Compound, Functional, Maximum long-time d-shell magnetic moment in the paramagnetic phase [Bohr magnetons], Maximum instantaneous local moment of a d shell [Bohr magnetons], Mass enhancement m*/m
cubic MgTi₂O₄, PBEsol+DMFT, 0.393, 1.347, 1.721